Simulation summary

## ordered TiGa0.5Al0.5 [Pmmm]
DFT (PBE) results
remark: without LO-TO splitting
maximum zone-center phonon frequency (no LO-TO splitting): 308 cm^-1